| formula | space group | case | theory | result |
|---|---|---|---|---|
| seligmannite PbCuAsS₃ | - | - | r2SCAN shifted to the HSE06 gap | real part of the refractive index for E ∥ a at 589 nm 3.16; index of refraction along b at a wavelength of 589 nm 3.24; RI at 589 nm (along c) 3.14 |
| Tl₂CrF₅ | P4/mmm | - | r2SCAN+U | electron effective mass for density of states calculations 3.0 m0; electron effective density of states (Nc) at 300 K 1.3e+20 cm^-3; energy of the next same-spin conduction band above the lowest conduction band 0.00 eV; effective mass of holes 2.9 m0; density of states effective mass of holes 2.5 m0; effective density of states in the valence band at 300 K 1e+20 cm^-3 |
| CaAu₂F₁₂ | C2 | - | r2SCAN+rVV10 | E above hull 0.0 meV per atom; cohesive energy E_c 3.06 eV/atom; mass density 5.24 g/cc; formation energy per atom including spin-orbit coupling -1.729 eV/atom |
| Sc₂IrPt | P4/mmm | 193Ir Mössbauer effect | r²SCAN | isomeric shift of iridium referred to Ir metal 1.41 mm/s |
| Cu₆MnWSe₈ | P-4m2 | - | r²SCAN | number of electrons in occupied 3d states per Cu atom 9.7; normalized first moment of the occupied Cu 3d projected density of states about E_F -2.89 eV; number of electrons in occupied 3d states per Mn atom 5.5; normalized first moment of the occupied Mn 3d projected density of states about E_F -2.91 eV; number of electrons in occupied 5d states per W atom 5.0; normalized first moment of the occupied W 5d projected density of states about E_F -4.34 eV |
| LaZn2Si2 | P4/mmm | - | r²SCAN | Re ε_r at 633 nm wavelength -0.84; imaginary part of the dielectric function at 633 nm 25 |
| SrMg₂Ag₂ | I4/mmm | - | r²SCAN | mean Bader atomic volume of strontium 21.3 Å³; mean Bader atomic volume of magnesium 10.0 Å³; mean Bader atomic volume of silver 41.5 Å³ |
| La₆Ir₂PtAu₃ | C2/m | - | r²SCAN | dip position in the reflection spectrum 490 nm; reflectance at the dip minimum 27 % |